Calculated properties

[DFT (r2SCAN)] CuTi4Se8 [F-43m]: number of 3d electrons per copper atom in filled states = 9.7, Cu 3d-band center vs. EF (occupied states) = -2.51 eV, number of 3d electrons per titanium atom in filled states = 2.7, Ti 3d-band center vs. EF (occupied states) = -3.09 eV, number of 4p electrons per selenium atom in filled states = 4.6, Se 4p-band center vs. EF (occupied states) = -3.43 eV
[DFT (r2SCAN)] orthorhombic DyMoC2 [Pnma]: interband imaginary permittivity ε″ at 3 eV = 14, interband imaginary permittivity ε″ at 5 eV = 9.6
[r2SCAN+rVV10] tetragonal AuInSe2 [P-421m]: energy above the ground-state hull = 23 meV/atom, cohesive energy Ec = 3.39 eV/atom, density = 7.27 g/cc, SOC-corrected formation energy = -0.407 eV/atom
[DFT (r2SCAN)] tetragonal Ba4CdIn [P4/mmm]: maximum ρλ over the transport axes = 123 ×10⁻¹⁶ Ω m², current spin polarization = -10 %
[DFT (r2SCAN)] rhombohedral NaBa3OsO6 [R-3c]: splitting between the top valence band and the next same-spin band = 0.00 eV
[DFT (r2SCAN)] triclinic Y6O5F8 [P1]: r²SCAN energy gap without spin-orbit interaction = 5.45 eV
[r2SCAN shifted to the HSE06 gap] monoclinic AgInO(SeO4) [C2/c]: refractive index at 589 nm nearly parallel to a* = 1.92, refractive index at 589 nm at 5° to the c axis = 1.95, index of refraction along b at a wavelength of 589 nm = 1.96
[r2SCAN+rVV10] orthorhombic RbSmGeSe4 [P212121]: Vzz(Rb) = 2.96 ×10²¹ V/m², asymmetry parameter of the electric field gradient at Rb = 0.28, abs(CQ) for Rb = 9.55 MHz, position of the highest-frequency peak in the rubidium NQR spectrum = 4.84 MHz, Vzz(Ge) = -2.20 ×10²¹ V/m², asymmetry parameter of the electric field gradient at Ge = 0.85
[r2SCAN+rVV10] orthorhombic C7H6BrCl [Pna21]: average electron effective mass = 5.30 m_0
[DFT (r2SCAN)] hexagonal TiIrGe [P-62c]: cell volume per atom = 15.4 Å^3/atom
[r2SCAN+rVV10] monoclinic C8H13NO3S [P21]: cell volume per atom = 9.2 Å^3/atom
[DFT (r2SCAN)] monoclinic Ca3Ni2Ge4 [C2/m]: interband imaginary permittivity ε″ at 3 eV = 13, interband imaginary permittivity ε″ at 5 eV = 6.6